First-principles data

According to PET-OMAD-S (machine-learned potential), Ba2IrCu (R3m, #160) (remark: without LO-TO splitting) has a top zone-centre optical mode of 193 1/cm.
At the DFT-PBEsol level, L12 Pt3Sn (Pm-3m) (+1% biaxial strain in the (001) plane) (remark: without LO-TO splitting) shows a top zone-centre optical mode of 176 1/cm.